When the (110) surface of RhPdZnGa (space group P4mm) (12.9 Å film) is calculated with SevenNet-l3i5 (machine-learned potential), the surface energy σ is 1.12 J/m^2.

When Ca2MgS3 (space group Immm) is calculated with DFT (PBEsol), the E_form is -1.94 eV atom⁻¹.

When Al2As2Ga3N3 (space group C2) is calculated with hybrid DFT (HSE06), the mean separation ⟨d⟩ between gallium and its 2 closest neighbors is 2.018 Å and the mean separation ⟨d⟩ between aluminum and its 2 closest neighbors is 1.908 Å.

When In replacing Sn (site 2 of 3) in Pd5Sn7 (space group I4mm) (1 in 21) is calculated with DFT (PBEsol), the ΔE_sub is -0.13 eV.

We ran DFT (r2SCAN) on Cr2InO12Sc3 (space group Amm2) and found that its mean separation ⟨d⟩ between scandium and its 6 closest neighbors is 2.141 Å.

We ran DFT (PBEsol) on Bi4O4STe (space group Cmmm) (remark: doubtful: the gap is so narrow that the bands may be inverted) and found that its effective mass of electrons is 0.15 m₀.

We ran hybrid DFT (HSE06) on a neutral native Y interstitial in OY3 (space group P6322) (24-atom cell) and found that its DOS within ~0.4 eV of EF is 0.742 states/eV per atom.

When the (100) face of Fe7Si (space group I4/mmm) (7.9 Å film) is calculated with hybrid DFT (HSE06), the DOS within ~0.2 eV of EF is 0.349 states/eV per atom, the spin polarisation near the Fermi level is -18.20 % and the maximum local spin moment is 3.068 Bohr magnetons.

We ran BEEF-vdW on the (110) face of MoNi2Zn (space group P4/mmm) (9.3 Å film) and found that its work function φ is 4.66 eV.

We ran DFT (PBEsol) on Cu2NiSr (space group R-3m) and found that its K0 is 70 GPa.

We ran DFT (r2SCAN) on Pb replacing Al in AlIn2N4Sc (space group R3m) (1 in 4) and found that its lattice parameter a is 3.223 Å, its c is 31.33 Å, its ⟨d⟩ from the doped site to its 6 NNs is 2.341 Å and its per-atom volume change ΔV/V0 is 4.688 %.

We ran DFT (PBEsol) on FeNb2PtSn2 (space group Fdd2) and found that its theoretical largest spacing between adjacent energy levels near the Fermi level is 0.545 eV and its theoretical energy of the lowest unoccupied state relative to the highest occupied state is 0.545 eV.

We ran DFT-LDA on Zn substituting for Ge in FeGe2 (space group I4/mcm) (1 in 16) and found that its DOS within ~0.4 eV of EF is 0.572 states/eV per atom, its spin polarisation near the Fermi level is -27.26 %, its total magnetic moment per cell is 9.162 Bohr magnetons and its maximum local spin moment is 1.250 Bohr magnetons.

We ran DFT (r2SCAN) on a neutral Al vacancy (site 1 of 2) in IrCoNi2Al4 (space group I4mm) (32-atom cell) and found that its DOS within ~0.4 eV of EF is 0.462 states/eV per atom.

When Au replacing Ti in α-titanium sesquioxide (6.25% Au) is calculated with DFT (r2SCAN), the lattice parameter a is 5.115 Å, the c is 13.86 Å, the ⟨d⟩ from the doped site to its 6 NNs is 2.482 Å and the per-atom volume change ΔV/V0 is 1.460 %.

When the (001) face of AuNiY (space group P21/c) (3.4 Å film) is calculated with DFT (r2SCAN), the surface energy σ is 1.51 J/m^2.